Simulation summary

1. Ca2SnS4(1 0 0) in Pbam, thickness t = 7.0 Å: r2SCAN meta-GGA electron affinity 4.2 eV
2. MnFe3 in P4/mmm: DFT (PBEsol) lattice constant a 2.766 Å, lattice constant c 5.618 Å, density 8.593 g/cm³, mean distance to the nearest neighbour 2.405 Å, shortest distance between two atoms 2.403 Å
3. NiSn(10-11) in P6/mmm, thickness t = 11.4 Å: r2SCAN+rVV10 work function 4.7 eV
4. Ag7AuSn in Imm2: HSE12s computed band gap 0.0 eV
5. Ba4Al5 in P63/mmc, point defect La_Ba (10-fold site), sublattice concentration 1/16: MACE-MPA-0 (machine-learned potential) substitution energy 0.1 eV
6. Cd4HgS2Te3 in Cm: PET-OMAD-S (machine-learned potential) formation energy -0.4 eV/atom
7. CdSn2I6 in C2/m, neutral point defect V_I (next to 2 Cd and 1 Sn), vs. pure elements, 27 atoms/cell: HSE06+D3(BJ) (remark: doubtful: it includes the strain energy of another functional's geometry) formation energy 3.6 eV
8. Ir2RhNiAl4 in P4mm, neutral point defect Ir_Ni, 32-atom supercell: TM density of states within about 0.4 eV of the Fermi level 0.306 states/eV per atom
9. Zn3Hg5Se4Te4 in Cm: MS1 (remark: doubtful: it includes the strain energy of another functional's geometry) formation energy -0.3 eV/atom
10. Fr2SnI4 in I4/mmm: PET-MAD-S 1.6+D3(BJ) (machine-learned potential) lowest optical phonon at the zone centre (negative if imaginary) 24.71 cm⁻¹
11. Ta3Mo3C4(1 1 0) in P4mm, thickness t = 6.6 Å: r2SCAN meta-GGA surface energy 1.8 J/m2
12. YZrZn2 in P4/mmm, (110) surface, 9.6 Å film: r2SCAN+SOC density of states within about 0.2 eV of the Fermi level 0.859 states/eV per atom
13. BaPt4In6 in P-6m2: DFT (PBEsol) density of states within about 0.4 eV of the Fermi level 0.352 states/eV per atom
14. Cs4CuAgAs2 in C2/m: MS-PBEl (remark: doubtful) electron effective mass 0.38 m_e
15. IrNi2(0 0 1) in I4/mmm, thickness t = 15.4 Å: HSE12 (remark: doubtful: it includes the strain energy of another functional's geometry) surface energy 2.3 J/m2
16. LaPd4Al in Cmmm, neutral La interstitial, 36-atom cell: HISS density of states within about 0.4 eV of the Fermi level 0.346 states/eV per atom
17. Cs2AgCuO4 in Amm2, (010) surface, 7.8 Å film: DFT (PBEsol) ionization potential 3.8 eV
18. La6IrSn2(10-10) in P-62m, thickness t = 14.7 Å: HSE06 hybrid DFT work function 2.4 eV
19. chalcopyrite lithium aluminum ditelluride: HSE06 hybrid DFT formation energy -0.9 eV/atom
20. NbSe2Cl2 in P-1: HSE06+D3 (remark: doubtful) electron effective mass 1.22 m_e
21. KNaEuNbO5 in P4/nmm, W substituting for Nb, 1 in 4: DFT (PBEsol) net spin moment of the cell 25 μB, largest spin moment on one atom 6.218 μB
22. La3YGa4 in P4/mmm: r2SCAN meta-GGA lattice constant a 3.710 Å, lattice constant c 14.97 Å
23. L12 AuCu3 in Pm-3m, In substituting for Cu, 16.7% In: r2SCAN+SOC density of states within about 0.4 eV of the Fermi level 0.282 states/eV per atom
24. Rb2PbO3 in Pnma, point defect In_Pb, sublattice concentration 1/4: PBEsol+D3 net spin moment of the cell 1 μB, largest spin moment on one atom 0.618 μB